| Formula | Space group | System | Functional | Result |
|---|---|---|---|---|
| La8O4Se3S5 | P1 | - | MACE-MPA-0 (machine-learned potential) | transverse speed of sound in a polycrystal 2.332 km/s; elastic Debye temperature 271.2 K |
| Ta4C3 | R3m | N substituting for C (site 1 of 3), 1 in 12 | MACE-MPA-0 (machine-learned potential) | substitution energy -0.58 eV |